DFT results

bare (100) face of TiN, tetrakis(dimethylamido)hafnium adsorbed on a full inhibitor layer of butylphosphonic acid (bound by BuPO3H2 → PC4H10O3* + ½ H2; 5.6 per nm²), A = 1.78 nm² per cell by r2SCAN+rVV10 (remark: its electronic state is in doubt) -> closest H···H contact between the adsorbed molecule and the inhibitor layer 2.25 Å, precursor Hf height above the top non-hydrogen atom of the undisturbed layer 4.1 Å, net Bader charge of the adsorbed molecule 0.01 e
bare Ru(0001) slab, (cyclopentadienyl)tris(dimethylamido)hafnium adsorbed on a full inhibitor layer of ethanol (bound by EtOH → C2H5O* + ½ H2; 5.7 per nm²), A = 1.57 nm² per cell by r2SCAN+rVV10 -> closest H···H contact between the adsorbed molecule and the inhibitor layer 2.23 Å, precursor Hf height above the top non-hydrogen atom of the undisturbed layer 3.6 Å, net Bader charge of the adsorbed molecule 0.01 e
bare W(110) slab, tetrakis(dimethylamido)hafnium adsorbed on a full inhibitor layer of hexanethiol (bound by HexSH → C6H13S* + ½ H2; 6.1 per nm²), A = 1.48 nm² per cell by r2SCAN+rVV10 -> closest H···H contact between the adsorbed molecule and the inhibitor layer 2.28 Å, precursor Hf height above the top non-hydrogen atom of the undisturbed layer 4.4 Å, net Bader charge of the adsorbed molecule 0.01 e
bare Cu(111), methoxo(methyl)bis(methylcyclopentadienyl)hafnium adsorbed on a full inhibitor layer of aniline (bound by aniline → C6H6N* + ½ H2; 5.4 per nm²), 1.48 nm² cell by r2SCAN+rVV10 -> closest H···H contact between the adsorbed molecule and the inhibitor layer 2.20 Å, precursor Hf height above the top non-hydrogen atom of the undisturbed layer 4.1 Å, net Bader charge of the adsorbed molecule 0.00 e